| Crystal | Space group | Case | Theory | Result | experimental value |
|---|---|---|---|---|---|
| tetragonal La2CdO2Se2 | #137 | - | HSE06 | calculated least direct gap 3.03 eV; calculated band gap with spin-orbit coupling 2.89 eV; calculated least direct gap with spin-orbit coupling 2.89 eV | band gap = 3.3 eV (tetragonal, approximate) |
| Ag5CdCl12 | P-1 | - | HSE06 | sizes of the largest moments within atomic spheres (Ag) 0.42 μB; sizes of the largest moments within atomic spheres (Cl) 0.25 μB | - |
| orthorhombic Cs5Cu3I2Cl6 | #63 | - | r²SCAN+rVV10 | density 4.23 g/cm³ | - |
| Mg3RhIn2 | Cmmm | - | r2SCAN | mean Bader basin volume (Mg) 6.7 Å³; mean Bader basin volume (Rh) 33.5 Å³; mean Bader basin volume (In) 32.0 Å³ | - |
| orthorhombic MgTi5Pd6 | #71 | - | r2SCAN | nearest neighbours (Ti–Pd) 2.66 Å; nearest neighbours (Mg–Pd) 2.68 Å | - |
| cubic NbRuZn4 | #216 | - | r2SCAN | elastic constant (C11) 298 GPa; elastic constant (C12) 105 GPa; elastic constant (C44) 73.5 GPa | - |
| rhombohedral Yb3Ag2Al7 | #166 | - | r2SCAN | mean Bader charge (Yb) 1.28 e; mean Bader charge (Ag) -1.47 e; mean Bader charge (Al) -0.13 e | - |
| VRuB | P-62m | - | r2SCAN | interband ε2 (0.5 eV) 61; interband ε2 (0.75 eV) 37; interband ε2 (1 eV) 26; interband ε2 (1.25 eV) 22; interband ε2 (1.5 eV) 23; interband ε2 (2 eV) 29 | - |
| tetragonal YRu4P3 | #123 | 99Ru Mössbauer spectrum | r2SCAN | isomer shift against Ru metal (Ru) -0.46 mm/s; quadrupole coupling (Ru) 0.14 mm/s; field gradient Vzz (Ru) 1.77 ×10²¹ V/m²; field gradient's asymmetry (Ru) 0.74 | - |
| tetragonal Rb2(N3)I | #127 | - | r²SCAN shifted to the HSE06 gap with spin–orbit coupling | refractive index at 589 nm (across c) 1.88; refractive index at 589 nm (along c) 1.66 | - |
| tetragonal VPdAu6 | #123 | - | r2SCAN | energy of formation -0.1 eV/atom | - |
| rhombohedral K2Mn(CO3)2 | #166 | - | r²SCAN+U | hole mass (in the ab plane) 1.5 m_e; hole mass (along c) 8.8 m_e | - |